According to r2SCAN, Al₂WO₅ in #14 has a crystal density of 6.98 g/cm3, an energy relative to competing phases of 64 meV/atom, a crystal binding energy relative to isolated atoms of 6.47 eV per atom and a total density of states (TDOS) at E_F of 0.06 per eV per atom.